vdW-DF run on Li2Zn2GaSb (space group R3m) finished: volume = 20.9 Å³ per atom
PW91 run on FeCuZn4 (space group P6/mmm) finished: near-Fermi-level density of states (DOS, window half-width ≈ 0.2 eV) = 0.534 states/eV per atom, near-EF spin polarization = -58.75 %, largest single-site spin moment (m_max) = 2.402 μB
GGA-PBEsol run on SiC7 (space group P-43m), +2.4% biaxial strain in the (001) plane finished: energy difference ΔE with respect to the unstrained lattice = 18.62 meV/atom, average in-plane normal stress (+ tensile, − compressive) = 18.02 GPa
PET-OMat-S (machine-learned potential) run on CoAu2Cu (space group C2/m), +6.75% shear strain between [100] and [010] finished: energy difference ΔE with respect to the unstrained lattice = 8.164 meV/atom, shearing stress = 2.598 GPa
GGA-PBEsol run on Cs2CdS2O6 (space group R-3m) finished: unit cell dimension a = 5.628 Å, c lattice constant = 20.96 Å, volumetric mass density = 4.664 g/cm3, mean nearest-neighbour distance = 1.900 Å, minimum first-shell distance around O = 1.553 Å, longest center-to-vertex distance in the O coordination polyhedron = 1.553 Å
MACE-MPA-0 (machine-learned potential) run on Fe5Co2 (space group Fmmm), +1.6% biaxial strain in the (001) plane finished: energy difference ΔE with respect to the unstrained lattice = 7.152 meV/atom, average in-plane normal stress (+ tensile, − compressive) = 5.908 GPa
GGA-PBEsol run on Sc4YN5 (space group R-3m) finished: formation energy = -2.02 eV per atom
r²SCAN run on GeSi4C (space group P3m1) finished: volume = 17.4 Å³ per atom
SCAN run on aluminum oxychloride (space group P2/c), on the lattice of FeOCl (remark: doubtful) finished: hole eff. mass (directional harmonic avg.) = 1.960 m_0
HSE run on Sr2CdWO6 (space group Imm2) finished: calculated band gap Eg = 4.47 eV
r²SCAN run on Zr2TaNbN4 (space group P-6m2), +1.5% biaxial strain in the (11-20) plane finished: near-Fermi-level density of states (DOS, window half-width ≈ 0.2 eV) = 0.376 states/eV per atom
r2SCAN+D3(BJ) run on GaB5N6 (space group P-62m) finished: formation energy = -1.09 eV per atom